Computed values

[DFT-r2SCAN] YMg2In3 (111) (Pmmm, orthorhombic): surface energy σ = 0.73 J/m2
[DFT-r2SCAN] double perovskite La2ZnRhO6 (11-3): surface energy σ = 1.25 J/m2
[r²SCAN+rVV10] Ti3SnO8 (Cmmm), (100) surface: surface energy σ = 0.93 J/m2
[DFT-r2SCAN] ordered Sr1.5Ca0.5NCl (201) (Cm, monoclinic): surface energy σ = 0.53 J/m2
[r²SCAN+rVV10] (NO2)PtF6 (111) (Cmmm, orthorhombic): surface energy σ = 0.21 J/m2
[DFT-r2SCAN] NiTeO3 (Pnma), (100) surface: surface energy σ = 0.57 J/m2
[DFT-r2SCAN] Sc2V3O8 (101) (C2/m, monoclinic): surface energy σ = 1.33 J/m2
[DFT-r2SCAN] AgCu2SbSe4 (001) (I-42m, tetragonal): surface energy σ = 0.29 J/m2
[DFT-r2SCAN] Ta6Zn7 (01-18) (R-3m, rhombohedral): surface energy σ = 2.47 J/m2
[r²SCAN+rVV10] chalcopyrite copper gallium sulfide (101): surface energy σ = 0.75 J/m2
[DFT-r2SCAN] Cu8Al (101) (I4/mmm, tetragonal): surface energy σ = 1.80 J/m2
[r²SCAN+D4] Sb3AsTe6 (R3m), (11-20) surface: surface energy σ = 0.42 J/m2
[r²SCAN+rVV10] ordered Mg0.75Zn0.25O (110) (Pmn21, orthorhombic): surface energy σ = 1.58 J/m2
[DFT-r2SCAN] BiMg2InN4 (010) (Pmn21, orthorhombic): surface energy σ = 1.15 J/m2
[DFT-PBEsol] Nb5Sb4 (210) (I4/m, tetragonal) (remark: perhaps lowered by a distortion): surface energy σ = 1.12 J/m2
[DFT-r2SCAN] Nb3W2Mo4 (11-20) (P-3m1, trigonal): surface energy σ = 2.96 J/m2
[r²SCAN+U] KNiPO4 (potassium nickel phosphate) (Pna21, orthorhombic), (310) surface: surface energy σ = 0.60 J/m2
[r²SCAN+rVV10] LaZnGeH (10-12) (P3m1, trigonal) (remark: may be polar): surface energy σ = 1.35 J/m2
[DFT-r2SCAN] Ta4NiAl (100) (P4/mcc, tetragonal), non-spin-polarized: surface energy σ = 2.87 J/m2
[DFT-r2SCAN] Fe3Ni13 (211) (Im-3m, cubic): surface energy σ = 2.58 J/m2
[r²SCAN+rVV10] Ba4O3 (211) (Pm-3m, cubic): surface energy σ = 0.60 J/m2
[r²SCAN+rVV10] YBi3Se6 (10-11) (R-3, rhombohedral): surface energy σ = 0.41 J/m2
[DFT-r2SCAN] CaMg3Bi3 (13-41) (R3c, rhombohedral): surface energy σ = 0.48 J/m2
[DFT-r2SCAN] Zr3N (10-10) (R-3c, rhombohedral): surface energy σ = 2.04 J/m2